Simulation summary

Compound & Space group & System & Functional & max. displacement of host atoms [Å] \\
\hline
BaOsCoO6 & P312, trigonal & neutral osmium self-interstitial (Os_i), 27-atom cell & r2SCAN & 0.354 \\
YPdAl5 & P4/mmm, tetragonal & neutral hydrogen interstitial (H_i), 28-atom cell & r2SCAN & 0.191 \\
HfZr2Pt4Sb4 & I-42m, tetragonal & neutral hafnium self-interstitial (Hf_i), 33-atom cell & r2SCAN & 0.396 \\
MgZn5O6 & Pm, monoclinic & neutral fluorine interstitial (F_i), 24-atom cell & r2SCAN & 0.165 \\
Ba3WO5Cl2 & P2_1/m, monoclinic & neutral copper interstitial (Cu_i), 44-atom cell & HSE06 & 0.754 \\
CaIn2PbCl6 & R3 & neutral In interstitial, 30-atom cell & r2SCAN & 2.365 \\
BaAu3Si & C2/m, monoclinic & neutral barium on the gold site (BaAu) (8-fold site), 30-atom cell & r2SCAN & 0.531 \\
CaLaAuGe & F-43m & neutral B interstitial, 32-atom cell & r2SCAN & 0.473 \\
HfCuGeSi & P4/nmm, tetragonal & neutral hafnium self-interstitial (Hf_i), 32-atom cell & r2SCAN & 0.557 \\
stannite Cu2HgGeTe4 & I-42m & neutral Ge interstitial, 32-atom cell & PBEsol & 2.060 \\
rock-salt InAs & - & neutral iron interstitial (Fe_i), 32-atom cell & r2SCAN & 0.289 \\
ScZnIn2 & P4/mmm, tetragonal & neutral boron interstitial (B_i), 32-atom cell & r2SCAN & 0.147 \\
Ga3Al3N5As & P3m1, trigonal & neutral aluminum vacancy (VAl) (site 3 of 3), 48-atom cell & r2SCAN & 0.387 \\
TiNi7 & P-6m2, hexagonal & neutral helium interstitial (He_i), 24-atom cell & PBEsol & 0.214 \\
Ga3BN2As2 & Cm & neutral N-on-B antisite, 32-atom cell & r2SCAN & 0.200 \\
CaAu6Ge2 & P4/mmm, tetragonal & neutral calcium self-interstitial (Ca_i), 36-atom cell & r2SCAN & 1.659 \\